## monoclinic hafnium dioxide (P2<sub>1</sub>/c), Ti<sub>Hf</sub>–V<sub>O</sub>, in its lowest form at each charge
r2SCAN meta-GGA results
remark: not checked against measurements
lowest principal value of the elastic dipole tensor for q = +2, E<sub>F</sub> = E<sub>VBM</sub> (positive = expansive): -13.6 eV
intermediate principal value of the elastic dipole tensor (positive = expansive) for charge state +2, Fermi level at the VBM: -4.6 eV
maximum principal elastic dipole, charge +2, E<sub>F</sub> − E<sub>VBM</sub> = 0 (positive for expansion): -0.2 eV

## 4H-carborundum, pair made of substitutional chlorine on the carbon site and substitutional vanadium on the silicon site, in its lowest form at each charge
HSE06 hybrid DFT results
remark: not checked against measurements
lowest principal value of the elastic dipole tensor for q = +2, E<sub>F</sub> = E<sub>VBM</sub> (positive = expansive): 4.6 eV
intermediate principal value of the elastic dipole tensor (positive = expansive) for charge state +2, Fermi level at the VBM: 27.3 eV
maximum principal elastic dipole, charge +2, E<sub>F</sub> − E<sub>VBM</sub> = 0 (positive for expansion): 27.3 eV

## α-aluminium oxide (R-3c), Mg<sub>Al</sub>–Mg<sub>Al</sub>, in its lowest form at each charge
HSEsol results
remark: the supercell may bias an open shell's anisotropy; not checked against measurements
lowest principal value of the force dipole tensor at defect charge q = 0 (positive when it dilates the crystal): 9.9 eV
intermediate principal elastic dipole component, charge 0 (sign convention: positive = expansive): 18.2 eV
largest principal value of the elastic dipole tensor in charge state 0 (positive for lattice expansion): 20.8 eV

## w-aluminium nitride, Hf<sub>Al</sub>–Ti<sub>Al</sub>, in its lowest form at each charge
r2SCAN meta-GGA results
remark: the spin is unsure; not checked against measurements
lowest principal value of the elastic dipole tensor for q = -1, E<sub>F</sub> = E<sub>VBM</sub> (positive = expansive): 13.3 eV
intermediate principal value of the elastic dipole tensor (positive = expansive) for charge state -1, Fermi level at the VBM: 22.1 eV
maximum principal elastic dipole, charge -1, E<sub>F</sub> − E<sub>VBM</sub> = 0 (positive for expansion): 28.6 eV

## ordered Hf<sub>0.5</sub>Zr<sub>0.5</sub>O<sub>2</sub> (Pc), Ga<sub>Hf</sub>–N<sub>O</sub>, an ordered alloy, in its lowest form at each charge
DD-r2SCAN results
remark: not checked against measurements
lowest principal value of the elastic dipole tensor for q = +2, E<sub>F</sub> = E<sub>VBM</sub> (positive = expansive): -3.9 eV
intermediate principal value of the elastic dipole tensor (positive = expansive) for charge state +2, Fermi level at the VBM: 4.7 eV
maximum principal elastic dipole, charge +2, E<sub>F</sub> − E<sub>VBM</sub> = 0 (positive for expansion): 9.2 eV

## rutile germanium oxide (P4<sub>2</sub>/mnm), Zn<sub>i</sub> defect, in the lowest form on its migration path
HSE06 hybrid DFT results
remark: not checked against measurements
lowest principal value of the elastic dipole tensor for q = +2, E<sub>F</sub> = E<sub>VBM</sub> (positive = expansive): 10.0 eV
intermediate principal value of the elastic dipole tensor (positive = expansive) for charge state +2, Fermi level at the VBM: 25.2 eV
maximum principal elastic dipole, charge +2, E<sub>F</sub> − E<sub>VBM</sub> = 0 (positive for expansion): 33.4 eV